| crystal | symmetry | system | method | remark | formation energy [eV] |
|---|---|---|---|---|---|
| GaBP2 | Pm | neutral Ga-on-B antisite (site 1 of 3), 24-atom cell, from the pure elements | DFT (LDA) | doubtful: it includes the strain energy of another functional's geometry | -0.65 |
| VAgAl2 | P4/mmm | neutral Ag-on-V antisite, 32-atom cell, from the pure elements | DFT-r2SCAN | - | 1.15 |